Calculated properties

TaPt2 (space group No. 71); PET-OMAD-S (machine-learned potential); formation energy -0.8 eV per atom
ZnInGaS4 (space group No. 82); PET-OMAD-S (machine-learned potential); formation energy -0.7 eV per atom
InGa3P3Sb (space group R3m); LDA (remark: doubtful: it includes the strain energy of another functional's geometry); formation energy -0.2 eV per atom
CuC4N3 (space group No. 46); rVV10; formation energy 0.3 eV per atom
NaMgRhH6 (space group F-43m); MACE-MPA-0 (machine-learned potential); formation energy -0.4 eV per atom
Mg2V2O7 (space group No. 12); SCAN (remark: doubtful: it includes the strain energy of another functional's geometry); formation energy -2.8 eV per atom [experiment: Mg2V2O7 (phase not stated): formation enthalpy -2842.2 kJ/mol (298 K)]
HfMoWO8 (space group No. 156); rVV10 (remark: doubtful: it relaxed to a cell whose proportions differ from the given one's by over 8%); formation energy -2.6 eV per atom
CdSnO3 (space group No. 161); HSE06; formation energy -1.4 eV per atom